crystal  space group  case  method  remark  ΔE_sub [eV]
Hf3S5Te  P3m1  As_S defect (site 3 of 5), 1/20 substitution  PET-MAD-S 1.6 (machine-learned potential)  doubtful: it includes the strain energy of another functional's geometry  2.67